Computed values

crystal, space group, system, functional, remark, result
2H-AlN, -, "Al-site Re (ReAl), net spin 1 μB at charge +1 and 0 μB at charge 0", HISS, -, "mass-weighted structural difference ΔQ = (Σ mi ΔR_i²)^½ between charge states +1 and 0 1.83 amu^½ Å; largest atom displacement on changing charge state, +1/0 0.12 Å"
"As dangling bond (backed by one Al, one Ga and one In) near the interface of Al2O3 on As-terminated In0.5Ga0.5As(001)", -, "1.1 Å into the In0.5Ga0.5As from interface 1, the upper As-terminated (001) face of In0.5Ga0.5As against Al2O3, total charge 0, reaction: As-H + H2O → As-OH + H2", r2SCAN meta-GGA, one path at one site in one model; an end point may not be fully relaxed; may include a change elsewhere in the stack; the path dips below its end; not checked against measurements, FS energy vs. lone neutral passivated center and H2O(g) 1.22 eV
reaction CCHCHCC* → CHCHC* + C2* on Al/Cu-terminated η2-CuAl(001) (axes b < c < a), -, -, harmonic transition-state theory on rev-vdW-DF2, this method missed its lab check on barriers, "log10 kf(200 °C) in s⁻¹ -4.7; log10 kf(300 °C) in s⁻¹ -1.7; log10 kf(400 °C) in s⁻¹ 0.4; lg(k_rev/s⁻¹) at 300 °C, site-normalised, unit coverages 8.4"
diamond-cubic Ge, Fd-3m, "pair made of a Ge vacancy and F in an interstitial position (V_{Ge}–F_{i}), at the measured lattice, charge -1, spin 1, about Cs symmetry, nucleus: Ge with 4 Ge at 2.45 to 2.50 Å, 2.5 Å from the atom with the most spin, mean of 2 alike", HSE06 hybrid DFT, the ground state is unsure; probably depends on the cell's size; the isotropic part lacks core polarization, smallest-magnitude principal value of the ⁷³Ge hyperfine tensor -7.91 MHz; ⁷³Ge A-tensor principal component (second largest in magnitude) -8.42 MHz; principal ⁷³Ge HFCC of greatest magnitude -10.8 MHz